First-principles data

Calculations on the (111) surface of ScRh3 (Pm-3m) (6.7 Å film) with optB88-vdW yield a computed bandgap of 0.00 eV. Calculations on a film with its surfaces parallel to the (100) planes of HfMgZn (slab thickness of about 8 Å) with v2-sregTM yield a computed bandgap of 0.00 eV.